Calculated properties

We ran an optimally tuned hybrid (PBE-based, with a spin-orbit correction) on Li2BaSiSe4 (space group I-42m) and found that its calculated E<sub>g</sub>^dir − E<sub>g</sub> (optimally tuned hybrid) is 0.00 eV. When silver sulfide (Ag<sub>2</sub>S) (space group Cmcm, no. 63) is calculated with an optimally tuned hybrid (PBE-based, with a spin-orbit correction), the calculated E<sub>g</sub>^dir − E<sub>g</sub> (optimally tuned hybrid) is 0.17 eV. When NaLuTe<sub>2</sub> (space group R-3m, no. 166) is calculated with an optimally tuned hybrid (PBE-based, with a spin-orbit correction), the calculated E<sub>g</sub>^dir − E<sub>g</sub> (optimally tuned hybrid) is 1.29 eV.